{"formula": "zincblende GaAs", "case": "W at the Ga position, energetically preferred configuration in each charge state", "xc": "HSE", "remark": "the spin is unsure", "Fermi level above EV at which the stable charge state changes between +1 and 0, for a hydrostatic volume change of -1.5% [eV]": 0.915, "Fermi level above EV at which the stable charge state changes between +1 and 0, for a hydrostatic volume change of +1.5% [eV]": 0.942, "ε(+1/0) − E_VBM at -2% (001) biaxial strain, lowest-energy orientation [eV]": 0.797, "ε(+1/0) − E_VBM at +2% (001) biaxial strain, lowest-energy orientation [eV]": 0.788, "(+1/0) charge transition level above the VBM at -1% strain under uniaxial stress along [110], most favorable defect orientation [eV]": 0.857, "(+1/0) charge transition level above the VBM at +1% strain under uniaxial stress along [110], most favorable defect orientation [eV]": 0.896}
{"formula": "CuAu-I ordered In0.5Ga0.5As", "case": "pair made of a Ga vacancy and S at the As position, alloy with ordered site occupancies, energetically preferred defect structure taken separately for each charge", "xc": "HSE", "remark": "not checked against measurements", "Fermi level above EV at which the stable charge state changes between 0 and -1, for a hydrostatic volume change of -1.5% [eV]": 0.035, "Fermi level above EV at which the stable charge state changes between 0 and -1, for a hydrostatic volume change of +1.5% [eV]": 0.108, "thermodynamic transition level ε(0/-1) relative to the valence band maximum under +2% biaxial strain in the (001) plane [eV]": 0.148, "Fermi level above EV at which the stable charge state changes between 0 and -1, for the lowest-energy defect orientation at -1% strain under uniaxial stress along [100], indexed on the tetragonal cell [eV]": 0.022, "Fermi level above EV at which the stable charge state changes between 0 and -1, for the lowest-energy defect orientation at +1% strain under uniaxial stress along [100], indexed on the tetragonal cell [eV]": 0.071}
{"formula": "β-Ga2O3", "sg": "C2/m", "case": "pair made of Mg at the Ga position and Al at the Ga position, energetically preferred configuration in each charge state", "xc": "HSE", "remark": "the supercell may bias an open shell's anisotropy; not checked against measurements", "Fermi level above EV at which the stable charge state changes between +1 and 0, for a hydrostatic volume change of -1.5% [eV]": 0.496, "Fermi level above EV at which the stable charge state changes between +1 and 0, for a hydrostatic volume change of +1.5% [eV]": 0.539, "thermodynamic transition level ε(+1/0) relative to the valence band maximum under -2% biaxial strain in the (001) plane [eV]": 0.498, "thermodynamic transition level ε(+1/0) relative to the valence band maximum under +2% biaxial strain in the (001) plane [eV]": 0.436, "Fermi level above EV at which the stable charge state changes between +1 and 0, at -1% strain under uniaxial stress along [100] [eV]": 0.521, "Fermi level above EV at which the stable charge state changes between +1 and 0, at +1% strain under uniaxial stress along [100] [eV]": 0.510}
{"formula": "monoclinic HfO2", "sg": "P2_1/c", "case": "pair made of Ta at the Hf position and Lu at the Hf position, energetically preferred configuration in each charge state", "xc": "HSE", "remark": "the supercell may bias an open shell's anisotropy; not checked against measurements", "Fermi level above EV at which the stable charge state changes between +1 and 0, for a hydrostatic volume change of -1.5% [eV]": 0.304, "Fermi level above EV at which the stable charge state changes between +1 and 0, for a hydrostatic volume change of +1.5% [eV]": 0.317, "thermodynamic transition level ε(+1/0) relative to the valence band maximum under -2% biaxial strain in the (001) plane [eV]": 0.320, "thermodynamic transition level ε(+1/0) relative to the valence band maximum under +2% biaxial strain in the (001) plane [eV]": 0.341, "Fermi level above EV at which the stable charge state changes between +1 and 0, at -1% strain under uniaxial stress along [100] [eV]": 0.311, "Fermi level above EV at which the stable charge state changes between +1 and 0, at +1% strain under uniaxial stress along [100] [eV]": 0.300}
{"formula": "quartz (SiO2)", "sg": "P3_221", "case": "pair made of a K interstitial and C at the O position, energetically preferred configuration in each charge state", "xc": "HSE", "remark": "the supercell may bias an open shell's anisotropy; depends on the cell's size; not checked against measurements", "Fermi level above EV at which the stable charge state changes between +1 and 0, for a hydrostatic volume change of -1.5% [eV]": 3.461, "Fermi level above EV at which the stable charge state changes between +1 and 0, for a hydrostatic volume change of +1.5% [eV]": 3.545, "thermodynamic transition level ε(+1/0) relative to the valence band maximum under -2% biaxial strain in the (001) plane [eV]": 3.393, "(+1/0) charge transition level above the VBM at -1% strain under uniaxial stress along [100], most favorable defect orientation [eV]": 3.474, "(+1/0) charge transition level above the VBM at +1% strain under uniaxial stress along [100], most favorable defect orientation [eV]": 3.541}
{"formula": "cubic diamond (C)", "case": "pair made of interstitial C and a substitutional Sn dopant, energetically preferred configuration in each charge state", "xc": "HSE", "remark": "depends on the cell's size; the spin is unsure", "Fermi level above EV at which the stable charge state changes between +1 and 0, for a hydrostatic volume change of -1.5% [eV]": 1.157, "Fermi level above EV at which the stable charge state changes between +1 and 0, for a hydrostatic volume change of +1.5% [eV]": 1.108, "ε(+1/0) − E_VBM at -2% (001) biaxial strain, lowest-energy orientation [eV]": 0.921, "ε(+1/0) − E_VBM at +2% (001) biaxial strain, lowest-energy orientation [eV]": 0.787, "(+1/0) charge transition level above the VBM at -1% strain under uniaxial stress along [110], most favorable defect orientation [eV]": 1.052, "(+1/0) charge transition level above the VBM at +1% strain under uniaxial stress along [110], most favorable defect orientation [eV]": 1.086}
{"formula": "monoclinic ZrO2", "case": "pair made of Si at the Zr position and Cl at the O position, energetically preferred configuration in each charge state", "xc": "HSE", "remark": "not checked against measurements", "Fermi level above EV at which the stable charge state changes between +1 and -1, for a hydrostatic volume change of -1.5% [eV]": 4.941, "Fermi level above EV at which the stable charge state changes between +1 and -1, for a hydrostatic volume change of +1.5% [eV]": 4.925, "thermodynamic transition level ε(+1/-1) relative to the valence band maximum under -2% biaxial strain in the (001) plane [eV]": 5.291, "thermodynamic transition level ε(+1/-1) relative to the valence band maximum under +2% biaxial strain in the (001) plane [eV]": 4.716, "Fermi level above EV at which the stable charge state changes between +1 and -1, at -1% strain under uniaxial stress along [100] [eV]": 4.954, "Fermi level above EV at which the stable charge state changes between +1 and -1, at +1% strain under uniaxial stress along [100] [eV]": 4.898}
{"formula": "sinoite (Si2N2O)", "case": "Sc at the Si position, energetically preferred configuration in each charge state", "xc": "HSE", "remark": "the supercell may bias an open shell's anisotropy; not checked against measurements", "Fermi level above EV at which the stable charge state changes between 0 and -1, for a hydrostatic volume change of -1.5% [eV]": 0.869, "Fermi level above EV at which the stable charge state changes between 0 and -1, for a hydrostatic volume change of +1.5% [eV]": 0.801, "thermodynamic transition level ε(0/-1) relative to the valence band maximum under -2% biaxial strain in the (001) plane [eV]": 0.979, "thermodynamic transition level ε(0/-1) relative to the valence band maximum under +2% biaxial strain in the (001) plane [eV]": 0.761, "Fermi level above EV at which the stable charge state changes between 0 and -1, at -1% strain under uniaxial stress along [100] [eV]": 0.844, "Fermi level above EV at which the stable charge state changes between 0 and -1, at +1% strain under uniaxial stress along [100] [eV]": 0.818}